{"formula": "La9MgIn2", "sg": "P4/mmm", "xc": "r²SCAN", "5p-projected electron count per In site in the occupied bands": 2.1, "centroid of the occupied In 5p PDOS (EF = 0) [eV]": -1.20}
{"formula": "BSe", "sg": "R-3m", "xc": "r²SCAN+rVV10 shifted to the HSE06 gap", "refractive index at 589 nm (E ⊥ c)": 2.87, "refractive index along the c axis at 589 nm": 2.36}
{"formula": "AgYZn", "sg": "C2/m", "xc": "r²SCAN", "elastic constant C11 [GPa]": 96.3, "elastic constant C12 [GPa]": 63.5, "elastic constant C13 [GPa]": 65.3, "elastic constant C22 [GPa]": 139, "elastic constant C23 [GPa]": 48.4, "elastic constant C33 [GPa]": 106}
{"formula": "AgAuLa3", "sg": "Cmcm", "xc": "r²SCAN", "lanthanum 5d density of states at the Fermi energy per eV per lanthanum atom": 1.04, "lanthanum 4f density of states at the Fermi energy per eV per lanthanum atom": 0.12, "silver 4d density of states at the Fermi energy per eV per silver atom": 0.061, "gold 5d density of states at the Fermi energy per eV per gold atom": 0.095}
{"formula": "LaRuAl5", "sg": "P4/mmm", "xc": "r²SCAN", "CIELAB lightness L*": 74, "a*": 1, "b* coordinate in CIELAB colour space": -2, "CIELAB chroma C*": 3}
{"formula": "Sc2MgGa3", "sg": "Fmmm", "xc": "r²SCAN", "unscreened intraband plasma energy [eV]": 3.46, "smallest principal value of unscreened ħω_p [eV]": 3.09, "first (lowest) plasmon energy [eV]": 13.99, "solar absorptance αs (opaque) [%]": 44, "visible light transmittance of a 10 nm film [%]": 22, "energy width ΔE of the hyperbolic window [eV]": 0.00}
{"formula": "Ca3In", "sg": "P6_3/mmc", "xc": "r²SCAN", "density of states at the Fermi level [per eV per atom]": 0.31}
{"formula": "NiS2Se4Ta2", "sg": "C2/m", "xc": "r²SCAN+rVV10", "enthalpy of formation [eV atom⁻¹]": -0.84}
{"formula": "InLa2PtZn", "sg": "P2_1/m", "xc": "r²SCAN", "Bader volume averaged over La sites [Å^3]": 24.5, "Bader volume averaged over Pt sites [Å^3]": 27.0, "Bader volume averaged over Zn sites [Å^3]": 19.4, "Bader volume averaged over In sites [Å^3]": 34.9}
{"formula": "Ca2PdSi", "sg": "Amm2", "xc": "r²SCAN", "real part of the dielectric function at 633 nm": -2.0, "ε2 at 633 nm": 15}
{"formula": "Bi2O9S2", "sg": "P-1", "xc": "r²SCAN", "electron mass parallel to the a-axis [mₑ]": 1.1, "effective mass of electrons at an angle of 3° to the crystallographic c axis [mₑ]": 7.7}
{"formula": "In2IrPt2SnY3", "sg": "Amm2", "xc": "r²SCAN", "plasma frequency [eV]": 3.53, "root-mean-square Fermi velocity [×10⁵ m/s]": 3.81, "resistivity–mean free path product (ρλ) [×10⁻¹⁶ Ω m²]": 17.2, "minimum plasma frequency [eV]": 2.89, "maximum plasma frequency [eV]": 4.43, "electrical resistivity times electron mean free path (ρ·λ) for transport along the best axis [×10⁻¹⁶ Ω m²]": 11.1}